Simulation summary

Hf0.5Zr0.5O2 on Si(001) with an interfacial SiO2 layer, Hf atom (bonded to 5 O at 1.98 to 2.48 Å; 1.9 Å from the defect's centre; 0.8 Å into the amorphous SiO2 from the SiO2/Hf0.5Zr0.5O2 interface nearest the channel's lower face) at an O vacancy (charge 0; 0.1 Å into the amorphous SiO2 from the SiO2/Hf0.5Zr0.5O2 interface nearest the channel's lower face) in a stack; HSE06 (remark: one small model of the interface); q_IAO(Hf) in the ground state 1.19 e
HfO2/SiO2 on Si0.75Ge0.25(001) pseudomorphically strained to Si, Hf atom (bonded to 6 O at 1.98 to 2.35 Å; 3.7 Å into the amorphous HfO2 from the SiO2/HfO2 interface nearest the channel's lower face) in a stack; HSE06 (remark: one small model of the interface; the alloy is an ordered stand-in); q_IAO(Hf) in the ground state 1.57 e